Computed values

compound & space group & system & method & remark & top zone-centre optical mode [cm⁻¹] & expt. \\
\hline
Pd$_{5}$Co$_{3}$Ni$_{2}$ & #65 & - & MACE-MPA-0 (machine-learned potential) & without LO-TO splitting & 208 & - \\
tetragonal PbTiO3 & P4mm & - & PBE & without LO-TO splitting & 755 & highest zone-centre phonon = 794 cm⁻¹ (tetragonal, single crystal, A1(LO3) mode, Raman) \\
CdMnAsCl & #160 & - & PET-OMat-S (machine-learned potential) & not the ground state; without LO-TO splitting & 240 & - \\
In$_{2}$GaAs$_{3}$ & #119 & +2.4% biaxial strain in the (001) plane, other dimensions held & PBEsol & without LO-TO splitting & 226 & - \\
CuSbPI & #156 & - & MACE-MPA-0+D3(BJ) (machine-learned potential) & without LO-TO splitting & 218 & - \\
HfVO4 & R-3m & - & SevenNet-0 (machine-learned potential) & without LO-TO splitting & 606 & - \\
CdAl & #227 & - & PBEsol & without LO-TO splitting & 164 & - \\
CuIn$_{4}$GaS$_{8}$ & #216 & - & LDA & without LO-TO splitting & 375 & - \\
InSe & - & sheet & SevenNet-0 (machine-learned potential) & without LO-TO splitting & 231 & - \\
Na4BN2Cl & P4/mmm & - & PBEsol & without LO-TO splitting & 1630 & - \\
NbC$_{2}$ & #191 & - & PBEsol & without LO-TO splitting & 467 & - \\
W$_{2}$MoSi$_{6}$ & #12 & - & SevenNet-l3i5 (machine-learned potential) & without LO-TO splitting & 481 & - \\
ZrWTe$_{8}$ & #89 & - & PBEsol & without LO-TO splitting & 208 & - \\
B2 NiAl & #221 & -0.8% biaxial strain in the (110) plane & PET-MAD-S 1.6 (machine-learned potential) & without LO-TO splitting & 319 & - \\
Ti$_{2}$MnSn & #225 & - & PBE & doubtful; without LO-TO splitting & 251 & - \\
Li$_{3}$LaBi$_{2}$ & #164 & -1% biaxial strain in the (0001) plane & PBE+D3(BJ) & without LO-TO splitting & 406 & - \\